DFT results

TaNb2Ir3 (P4/mmm) by r²SCAN → mean atoms-in-molecules (AIM) basin volume for Ta 12.6 Å³, mean atoms-in-molecules (AIM) basin volume for Nb 12.8 Å³, mean atoms-in-molecules (AIM) basin volume for Ir 19.0 Å³
Sc5Mn2C7 (Cmmm) by r²SCAN → mean atoms-in-molecules (AIM) basin volume for Sc 10.0 Å³, mean atoms-in-molecules (AIM) basin volume for Mn 11.8 Å³, mean atoms-in-molecules (AIM) basin volume for C 13.1 Å³
La4N2Se3 (C2/m) by r²SCAN+rVV10 → mean atoms-in-molecules (AIM) basin volume for La 22.1 Å³, mean atoms-in-molecules (AIM) basin volume for N 16.6 Å³, mean atoms-in-molecules (AIM) basin volume for Se 35.8 Å³
NiRhIr4 (P4/mmm) by r²SCAN → mean atoms-in-molecules (AIM) basin volume for Ni 9.7 Å³, mean atoms-in-molecules (AIM) basin volume for Rh 13.2 Å³, mean atoms-in-molecules (AIM) basin volume for Ir 14.6 Å³
Mg8Ag2Ga (Immm) by r²SCAN → mean atoms-in-molecules (AIM) basin volume for Mg 8.3 Å³, mean atoms-in-molecules (AIM) basin volume for Ag 53.3 Å³, mean atoms-in-molecules (AIM) basin volume for Ga 49.3 Å³
LaAuO3 (P21/m) by r²SCAN → mean atoms-in-molecules (AIM) basin volume for La 19.2 Å³, mean atoms-in-molecules (AIM) basin volume for Au 18.6 Å³, mean atoms-in-molecules (AIM) basin volume for O 13.7 Å³
Ba2CaCuMn2F14 (C2/c) by r²SCAN+U → mean atoms-in-molecules (AIM) basin volume for Ba 23.5 Å³, mean atoms-in-molecules (AIM) basin volume for Ca 11.2 Å³, mean atoms-in-molecules (AIM) basin volume for Cu 9.3 Å³, mean atoms-in-molecules (AIM) basin volume for Mn 7.5 Å³, mean atoms-in-molecules (AIM) basin volume for F 13.6 Å³
Mg8Au2In3 (Cmmm) by r²SCAN → mean atoms-in-molecules (AIM) basin volume for Mg 8.3 Å³, mean atoms-in-molecules (AIM) basin volume for Au 52.3 Å³, mean atoms-in-molecules (AIM) basin volume for In 42.6 Å³
Sr2YUS6 (P21/c) by r²SCAN+rVV10 → mean atoms-in-molecules (AIM) basin volume for Sr 19.2 Å³, mean atoms-in-molecules (AIM) basin volume for Y 14.3 Å³, mean atoms-in-molecules (AIM) basin volume for U 18.1 Å³, mean atoms-in-molecules (AIM) basin volume for S 30.9 Å³
Y3Pd2Al4 (C2/m) by r²SCAN → mean atoms-in-molecules (AIM) basin volume for Y 16.0 Å³, mean atoms-in-molecules (AIM) basin volume for Pd 30.1 Å³, mean atoms-in-molecules (AIM) basin volume for Al 19.6 Å³
TiMnSi2 (Immm) by r²SCAN → mean atoms-in-molecules (AIM) basin volume for Ti 9.9 Å³, mean atoms-in-molecules (AIM) basin volume for Mn 11.6 Å³, mean atoms-in-molecules (AIM) basin volume for Si 15.4 Å³
IrAl4Ge (I41/amd) by r²SCAN → mean atoms-in-molecules (AIM) basin volume for Ir 42.1 Å³, mean atoms-in-molecules (AIM) basin volume for Al 7.7 Å³, mean atoms-in-molecules (AIM) basin volume for Ge 32.9 Å³
SnH2I2 (C2/m) by r²SCAN+rVV10 → mean atoms-in-molecules (AIM) basin volume for Sn 29.9 Å³, mean atoms-in-molecules (AIM) basin volume for H 10.5 Å³, mean atoms-in-molecules (AIM) basin volume for I 51.6 Å³
Ni4RhZn5 (P4/mmm) by r²SCAN → mean atoms-in-molecules (AIM) basin volume for Ni 12.1 Å³, mean atoms-in-molecules (AIM) basin volume for Rh 15.9 Å³, mean atoms-in-molecules (AIM) basin volume for Zn 11.0 Å³
Mg2Al3Ge (R-3m) by r²SCAN → mean atoms-in-molecules (AIM) basin volume for Mg 7.1 Å³, mean atoms-in-molecules (AIM) basin volume for Al 21.3 Å³, mean atoms-in-molecules (AIM) basin volume for Ge 31.5 Å³
Sr2Ni3N2 (Cmce) by r²SCAN → mean atoms-in-molecules (AIM) basin volume for Sr 19.4 Å³, mean atoms-in-molecules (AIM) basin volume for Ni 19.3 Å³, mean atoms-in-molecules (AIM) basin volume for N 12.3 Å³
Zr2CoRu5B2 (P4/mbm) by r²SCAN → mean atoms-in-molecules (AIM) basin volume for Zr 12.1 Å³, mean atoms-in-molecules (AIM) basin volume for Co 11.6 Å³, mean atoms-in-molecules (AIM) basin volume for Ru 16.1 Å³, mean atoms-in-molecules (AIM) basin volume for B 7.7 Å³
Sr2GaWO6 (P21/c) by r²SCAN+U → mean atoms-in-molecules (AIM) basin volume for Sr 15.5 Å³, mean atoms-in-molecules (AIM) basin volume for Ga 6.7 Å³, mean atoms-in-molecules (AIM) basin volume for W 9.4 Å³, mean atoms-in-molecules (AIM) basin volume for O 12.4 Å³
BaGa2SiO6 (C2/c) by r²SCAN → mean atoms-in-molecules (AIM) basin volume for Ba 23.8 Å³, mean atoms-in-molecules (AIM) basin volume for Ga 9.8 Å³, mean atoms-in-molecules (AIM) basin volume for Si 2.8 Å³, mean atoms-in-molecules (AIM) basin volume for O 16.8 Å³
Ti15Si9C (P63mc) by r²SCAN → mean atoms-in-molecules (AIM) basin volume for Ti 10.9 Å³, mean atoms-in-molecules (AIM) basin volume for Si 21.3 Å³, mean atoms-in-molecules (AIM) basin volume for C 13.3 Å³
Cs3HgH5 (I4/mcm) by r²SCAN → mean atoms-in-molecules (AIM) basin volume for Cs 40.1 Å³, mean atoms-in-molecules (AIM) basin volume for Hg 30.4 Å³, mean atoms-in-molecules (AIM) basin volume for H 14.4 Å³
Zr13Ti2 (P-1) by r²SCAN → mean atoms-in-molecules (AIM) basin volume for Zr 22.7 Å³, mean atoms-in-molecules (AIM) basin volume for Ti 20.2 Å³
La2Y3Ni2 (C2/m) by r²SCAN → mean atoms-in-molecules (AIM) basin volume for La 31.4 Å³, mean atoms-in-molecules (AIM) basin volume for Y 22.9 Å³, mean atoms-in-molecules (AIM) basin volume for Ni 29.5 Å³
La3Pd4Sn4 (Immm) by r²SCAN → mean atoms-in-molecules (AIM) basin volume for La 22.8 Å³, mean atoms-in-molecules (AIM) basin volume for Pd 23.8 Å³, mean atoms-in-molecules (AIM) basin volume for Sn 23.4 Å³